HSE06 gives B11 TiAg [P4/nmm] a lowest q = 0 optical phonon frequency ν_opt (minus sign if imaginary) of 88.09 cm⁻¹.
r2SCAN+rVV10 gives orthorhombic PtAl3 [Cmcm] an electronic density of states near the Fermi level (within about 0.2 eV) of 0.249 states/eV per atom.
MS-PBEl predicts that α-Ta2C [P-3m1] has an electronic density of states near the Fermi level (within about 0.4 eV) of 0.263 states/eV per atom.
HSE06 gives tetragonal Nb2VRh [P4/mmm] (under biaxial strain of +3% in the (001) plane) an average volume per atom of 16 Å3/atom.
r²SCAN gives HZnOF [Pnma] (+4.5% shear strain between [100] and [010]) (remark: without LO-TO splitting) a highest Γ-point phonon frequency of 3688 cm⁻¹.
GGA-PBEsol predicts that RbBe3ZnPAs2 [Pmm2] has a formation energy of -0.3 eV/atom.
HSE06+D3 predicts that monoclinic LuAlBr6 [C2] has an average volume per atom of 32 Å3/atom.
HISS gives tetragonal BaAg2Sn2 [I4/mmm] an electronic density of states near the Fermi level (within about 0.2 eV) of 0.330 states/eV per atom.